At the r2SCAN with spin–orbit coupling level, BaMnGe in P4/nmm shows a m_orb(Mn) for M ∥ c of 0.008 μ_B and a Mn orbital magnetic moment (spin quantization axis along a) of 0.005 μ_B.
According to HSE, a random alloy of CdSn0.9Si0.1P2 in I-42d has a theoretical Eg bowing factor of 0.57 eV.
At the r²SCAN level, Ga and Nb on each other's sites in GaNbO4 in C2/m (charge: 0) shows a formation energy of a close antisite pair of 0.83 eV.
At the HSE06 with spin–orbit coupling level, GeSbS in Pnna shows an intrinsic thermopower at 900 K with a scattering rate proportional to the density of states of -957 uV/K.
According to r2SCAN with HSE06 band edges, a titanium interstitial in Ruddlesden–Popper Sr3Ti2O7 (in the growth that favours it most) (remark: further charges may be stable) has an E_f(q = +2, EF = E_VBM) of -3.93 eV, an E_f(q = +1, EF = E_VBM) of -0.49 eV and an E_f(q = 0, EF = E_VBM) of 2.94 eV.
According to r²SCAN, a-Ba0.8Y0.2O1.1/GaN (remark: a learned potential made the glass) has a dielectric film density of 5.090 g/cc and an insulator's high-frequency relative permittivity ε∞ of 3.600.
At the r2SCAN with spin–orbit coupling level, Ge2SeS in Pmc2_1 (remark: The undoped crystal's own electrons and holes change the coefficient by 10 μV/K or more up to 10¹⁸ per cm³ at 900 K, and the second set's often at heavier doping and lower temperature too. Those values hang on the gap, and on giving electrons and holes the same relaxation time. r2SCAN usually makes a gap too narrow. HSE06 gives these bands a gap of 1.51 eV) shows a Seebeck tensor component Saa at 600 K without doping of -14 uV/K and a Seebeck tensor component Saa at 900 K without doping of 19 uV/K.
According to r²SCAN, HgTiTeO6 in P-31c has a zz component of the Hg electric-field-gradient tensor in its principal axis system of -1.80 ×10²¹ V/m², a (Vxx − Vyy)/Vzz at the Hg site of 0.00, a magnitude of CQ(Hg) of 16.8 MHz and a highest ν_NQR(Hg) of 8.42 MHz.
According to HSE06 with spin–orbit coupling, p-type carriers in GaAlSbAs in R3m has a Seebeck coefficient at 900 K and a carrier concentration of 1e+18 cm⁻³ of -47 uV/K, a Seebeck coefficient at 900 K and a carrier concentration of 1e+19 cm⁻³ of 63 uV/K and a Seebeck coefficient at 900 K and a carrier concentration of 1e+20 cm⁻³ of 172 uV/K.
According to r2SCAN with spin–orbit coupling, Mn2Co in Cmcm has an anisotropy constant K of 0.52 MJ/m³ and a magnetocrystalline anisotropy (MCA) of 0.041 meV per magnetic atom.
According to r2SCAN with spin–orbit coupling, p-type carriers in Cu2HgSiSe4 in Pmn2_1 (remark: The undoped crystal's own electrons and holes change the coefficient by 10 μV/K or more up to 10¹⁹ per cm³ at 600 K and up to 10²⁰ at 900 K, and the second set's often at heavier doping and lower temperature too. Those values, of which some even have their sign reversed, hang on the gap, and on giving electrons and holes the same relaxation time. r2SCAN usually makes a gap too narrow. HSE06 gives these bands a gap of 1.00 eV) has a Seebeck coefficient at 900 K and a carrier concentration of 1e+19 cm⁻³ of 4 uV/K.
According to r2SCAN with HSE06 band edges, chlorine on the oxygen site in Sn3GeO8 in Immm (site 4h at 0 0.2 0.5, in the growth that favours it most) (remark: further charges may be stable) has an E_f(q = +1, EF = E_VBM) of -0.36 eV.
According to HSE, Sm3TlC in Pm-3m has a relaxation-time-normalized electrical conductivity of the undoped crystal at 300 K of 6.0 ×10¹⁸ per Ω m s, a relaxation-time-normalized electrical conductivity of the undoped crystal at 600 K of 12 ×10¹⁸ per Ω m s and a relaxation-time-normalized electrical conductivity of the undoped crystal at 900 K of 20 ×10¹⁸ per Ω m s.
At the r²SCAN level, BaSrMgNbO6 in F-43m shows a spin-wave stiffness constant D of 557 meV Å² and an exchange stiffness coefficient of 1.7 pJ/m.
According to r2SCAN+rVV10, K2CeScS4 in P2/m has a potassium 3p occupation number per atom of 6.0, an occupied K 3p band centre relative to the VBM of -14.82 eV, a cerium 5d occupation number per atom of 1.8, a cerium 4f occupation number per atom of 1.2, an occupied Ce 4f band centre relative to the VBM of -0.39 eV and a scandium 3d occupation number per atom of 1.5.
At the r2SCAN with spin–orbit coupling level, MnNiP2 in Pmn21 shows a Mn orbital magnetic moment (spin quantization axis along a) of 0.002 μ_B and a m_orb(Mn) for M ∥ c of 0.005 μ_B.